Simulation summary

tetragonal LaCoSb2 (#129) by r²SCAN → average DOS within approximately ±0.2 eV of the Fermi level 0.538 states/eV per atom, spin polarization near the Fermi level -28.50 %, largest single-site spin moment (m_max) 1.319 μB
tetragonal SbSO (#139), +1% uniaxial deformation along [110] by r²SCAN → average DOS within approximately ±0.2 eV of the Fermi level 0.069 states/eV per atom, energy relative to the unstrained structure 1.048 meV atom⁻¹, uniaxial tensile stress (negative in compression) 1.913 GPa
MnGa (P213) by LDA → average DOS within approximately ±0.2 eV of the Fermi level 0.877 states/eV per atom, spin polarization near the Fermi level -51.46 %, largest single-site spin moment (m_max) 3.110 μB
orthorhombic Ca2GeAl (#63) by MS-B86bl → average DOS within approximately ±0.2 eV of the Fermi level 0.496 states/eV per atom
trigonal Pt3Ag2Cu (#164), +2% uniaxial deformation along [11-20] by r²SCAN → average DOS within approximately ±0.2 eV of the Fermi level 0.401 states/eV per atom, energy relative to the unstrained structure 3.953 meV atom⁻¹, uniaxial tensile stress (negative in compression) 3.986 GPa
ScTiAl4 (F-43m) by LAK → average DOS within approximately ±0.2 eV of the Fermi level 0.432 states/eV per atom
orthorhombic RuNbCN (#38), lattice parameters set to RuMoCN values by PBEsol (remark: doubtful: the average over energy may be far from the value at the Fermi level itself, and can even change the other way) → average DOS within approximately ±0.2 eV of the Fermi level 0.467 states/eV per atom
BaMg2Si2 (I4/mmm) by vdW-DF → average DOS within approximately ±0.2 eV of the Fermi level 0.239 states/eV per atom
tetragonal MgSc3Ru2 (#123) by r²SCAN → average DOS within approximately ±0.2 eV of the Fermi level 0.576 states/eV per atom, isotropically averaged Drude plasma energy 4.726 eV, ab-plane unscreened plasma frequency 4.589 eV, intraband plasma frequency ωp (E ∥ c) 4.990 eV, ρ0λ averaged over transport directions 12.43 10⁻¹⁶ Ω m², basal-plane ρλ 12.83 10⁻¹⁶ Ω m²
trigonal Ge5Si2C (#156), -1.5% uniaxial deformation along [11-20] by SCAN → average DOS within approximately ±0.2 eV of the Fermi level 0.066 states/eV per atom
tetragonal TaRh2Zn (#123) by HISS → average DOS within approximately ±0.2 eV of the Fermi level 0.491 states/eV per atom, mean carrier speed at the Fermi energy 5.235 10⁵ m/s
cubic LiRhAl2 (#225) by MS0 → average DOS within approximately ±0.2 eV of the Fermi level 0.354 states/eV per atom, mean carrier speed at the Fermi energy 8.508 10⁵ m/s